[r2SCAN+SOC] La3WO6(BO3) (space group P63), electrons (remark: The electrons are so heavy that they may hop rather than move in bands, which the calculation assumes): highest power factor normalised by the relaxation time at 300 K = 5.3 ×10¹⁰ W/(m K² s), highest power factor normalised by the relaxation time at 600 K = 6.8 ×10¹⁰ W/(m K² s), highest power factor normalised by the relaxation time at 900 K = 6.3 ×10¹⁰ W/(m K² s)
[r²SCAN] LuP3O9 (space group No. 9): largest longitudinal component of the piezoelectric stress tensor in any direction = 0.16 C/m2, max. longitudinal piezo coefficient d = 3.0 pC/N, maximum shear piezoelectric coefficient d = 4.3 pC/N, abs(dh) = 3.7 pC/N, maximum longitudinal piezoelectric voltage coefficient = 62.1 mV m/N, square of the maximum thickness-mode electromechanical coupling factor = 1.0 %
[r²SCAN] olivine-type MgAl2S4, for T = 300 K: phonon frequency at 50% of cumulative κ_lat (grain size 100 nm) = 88 cm⁻¹, phonon frequency at 90% of cumulative κ_lat (grain size 100 nm) = 233 cm⁻¹
[r²SCAN] La2BiO2 (space group I4/mmm): distance between the nearest lanthanum and oxygen atoms = 2.37 angstrom, distance between the nearest lanthanum and bismuth atoms = 3.72 angstrom